Simulation summary

HSE06 gives interstitial C near the interface of SiO2 on the polar faces of 4H-SiC (model 3) (4.8 Å into the amorphous SiO2 from interface 1, the Si face, (0001), of 4H-SiC against SiO2, bonded to 1 O + 1 Si at charge +2, bonded to 1 O + 2 Si at charge -2) (remark: one site in one model; a metastable level; includes a wider rearrangement of the stack; the defect moves or rebonds away from this site; its depth differs with its charge; this method missed its lab check; includes rebonding) an E_vert(+2 → +1) − E_V in 4H-SiC of 2.65 eV, a reorganization energy in the final charge state, q = +2 → +1 of 1.80 eV and a mass-weighted structural difference between the equilibrium geometries in charge states +2 and +1 of 17.5 amu^½ Å.